DFT results

crystal  symmetry  system  theory  result
PtZrS4  -  nanosheet, +1.6% uniaxial strain along a shortest lattice vector  PET-OMat-S+D3(BJ) (machine-learned potential)  E_strained − E_unstrained 2.315 meV per atom; 2D uniaxial stress σ (positive in tension) 1.337 N/m
monoclinic TiSiO4  #5  +1.5% biaxial strain in the (001) plane  GGA-PBE  E_strained − E_unstrained 4.324 meV per atom; mean in-plane normal stress in the tension-positive convention 2.342 GPa
monoclinic CrNaO2  #12  +1.12% shear strain between [010] and [001]  MACE-MPA-0+D3(BJ) (machine-learned potential)  E_strained − E_unstrained 0.259 meV per atom; shear stress component 0.700 GPa
tetragonal La2ZnO4  #139  +1.12% shear strain between [110] and [001]  GGA-PBEsol  E_strained − E_unstrained 0.260 meV per atom; shear stress component 0.570 GPa
trigonal Sn2TiS5Se  #156  +2.25% uniaxial strain along [0001], other dimensions held  LDA  E_strained − E_unstrained 1.147 meV per atom; applied uniaxial stress (σ > 0 for tension) 0.714 GPa
SeS2  C2  -1% biaxial strain in the (010) plane  LDA  E_strained − E_unstrained 1.258 meV per atom; mean in-plane normal stress in the tension-positive convention -0.835 GPa
Co3InSnS2  R-3m  +1.5% biaxial strain in the (11-20) plane  GGA-PBE  E_strained − E_unstrained 3.999 meV per atom; mean in-plane normal stress in the tension-positive convention 2.809 GPa
monoclinic Ti3Zr2N5  #12  -2.4% uniaxial strain along [001]  SevenNet-l3i5 (machine-learned potential)  E_strained − E_unstrained 5.658 meV per atom; applied uniaxial stress (σ > 0 for tension) -6.957 GPa